Simulation summary

| compound | space group | system | method | formation energy [eV per atom] | experiment |
|---|---|---|---|---|---|
| Cl₂NiO₈ | #148 | - | rev-vdW-DF2 | -0.03 | - |
| BaIn₂Se₂Te₂ | #66 | - | DFT-r2SCAN | -1.11 | - |
| Al₄CGa₂₄La₈ | #12 | spin polarization neglected | DFT-r2SCAN | -0.51 | - |
| CoMnP₂ | #26 | - | DFT-r2SCAN | -0.53 | - |
| antiperovskite Cr3GaN | Pm-3m | - | DFT-PBEsol | -0.35 | - |
| YTi7Si8O28 | C2 | - | DFT-HSE06 | -3.04 | - |
| Ba3(AsO4)2 | R-3m | - | r2SCAN+rVV10 | -2.59 | formation enthalpy = -3421.7 kJ/mol, or -2.728 eV/atom (298.15 K) |
| BaPt5 | P6/mmm | - | r2SCAN+rVV10 | -0.54 | - |
| MgNi₄Ti₃ | #166 | - | DFT-r2SCAN | -0.33 | - |
| Cu₂S₄SiZn | #31 | - | DFT-r2SCAN | -0.68 | - |
| BaO₄Si₃ | #190 | - | DFT-r2SCAN | -2.01 | - |
| LuAlO3 | Pnma | - | r2SCAN+rVV10 | -3.68 | - |